{"compound": "TiCoRhZn", "space_group": "F-43m", "method": "r2SCAN", "maximum local spin magnetic moment μ_spin within a sphere [μB]": 0.89}
{"compound": "CeAc2N3", "space_group": "Cmc21", "method": "r2SCAN", "calculated energy gap [eV]": 0.36}
{"compound": "SrAuZn2Ge", "space_group": "I4mm", "method": "r2SCAN", "imaginary part of the interband dielectric function at 0.5 eV": 23, "imaginary part of the interband dielectric function at 0.75 eV": 15, "imaginary part of the interband dielectric function at 1 eV": 7.9, "imaginary part of the interband dielectric function at 1.25 eV": 7.0, "imaginary part of the interband dielectric function at 1.5 eV": 10, "imaginary part of the interband dielectric function at 2 eV": 17}
{"compound": "Mg2PdAu8", "space_group": "C2/m", "method": "r2SCAN", "Mg-site V_zz [×10²¹ V/m²]": 0.08, "Mg-site field-gradient asymmetry parameter": 0.27, "magnitude of the Mg quadrupole coupling constant [MHz]": 0.407, "highest pure quadrupole resonance frequency of magnesium [MHz]": 0.120, "Pd-site V_zz [×10²¹ V/m²]": -5.89, "Pd-site field-gradient asymmetry parameter": 0.32}
{"compound": "Na2VBr4", "space_group": "Cmmm", "method": "r²SCAN+U+rVV10", "N_v at 300 K [per cm³]": 9.1e+19, "splitting between the top valence band and the next same-spin band [eV]": 0.13, "energy separation between the spin-up and spin-down valence-band maxima [eV]": 1.70}
{"compound": "C9H6N3O7Tb", "space_group": "P-1", "method": "r²SCAN+rVV10 shifted to the HSE06 gap", "long-wavelength refractive index": 1.81, "electronic part of the relative permittivity (ε_el)": 3.26, "refractive index at a wavelength of 589 nm": 1.87, "Δn(λ → ∞)": 0.334, "birefringence (λ = 589 nm)": 0.392, "V_d": 16}
{"compound": "Cs2NpSnTe4", "space_group": "P2/m", "system": "Mössbauer hyperfine parameters of 119Sn", "method": "r²SCAN+rVV10", "δ(Sn) relative to CaSnO3 or SnO2 [mm/s]": 3.56, "Sn Mössbauer ΔE_Q [mm/s]": -0.23, "Sn-site V_zz [×10²¹ V/m²]": 2.79, "Sn-site field-gradient asymmetry parameter": 0.16}
{"compound": "RbK2Al3F12", "space_group": "R-3m", "method": "r2SCAN", "CBM effective mass [m₀]": 0.58}